We ran HSE on Ca2Sr6NiPd [Amm2] and found that its calculated band gap is 0.00 eV.
We ran SCAN+rVV10 on Ga5PAs3Sb (010) [Imm2] (4.0 Å film) and found that its ionization potential is 4.92 eV.
We ran HISS on Sc8Sn2SeS5 [Immm] and found that its density of states within about 0.4 eV of the Fermi level is 0.322 states/eV per atom and its energy of mixing from Sc4SnSe3 and Sc4SnS3 in the Cmmm structure is 16.84 meV/atom.
We ran BEEF-vdW on the Co-Cu-Ag-Al compound Co6CuAg2Al6 [Fmmm] and found that its calculated band gap is 0.00 eV.
We ran MACE-MPA-0 (machine-learned potential) on a Ti_Y center in yttrium scandium oxide (Y2Sc6O) [Fm-3m] (1 in 8) and found that its substitution energy is 0.21 eV.
We ran PET-OMat-S (machine-learned potential) on nickel oxide (Ni5O8) [C2/m] (remark: not the ground state; without LO-TO splitting) and found that its highest zone-center phonon frequency is 645 cm⁻¹.
We ran GGA-PBEsol on Ge5Si [C2/m] and found that its transverse speed of sound in a polycrystal is 3.276 km/s and its elastic Debye temperature is 383.1 K.
We ran GGA-PBEsol on a neutral C_i center in La-Ag-Zn compound La3Ag5Zn6 [C2/m] (28-atom cell) and found that its density of states within about 0.4 eV of the Fermi level is 0.514 states/eV per atom.